DFT results

beta-Si3N4 [P63/m], Ge on Si's site next to interstitial O, charge -1, spin 1/2, about C1 symmetry, nucleus: N with 3 Si at 1.73 to 1.75 Å, 4.88 Å from the atom with the most spin by DD-PBE0 on HSE06 geometries (remark: this charge is never the stable one) -> a_iso(¹⁴N) 1.12 MHz, axial part b of the ¹⁴N hyperfine interaction (A∥ = a_iso + 2b) 0.46 MHz, ¹⁴N nuclear quadrupole coupling constant -2.50 MHz, Voronoi atomic spin population ρ 0.007 electrons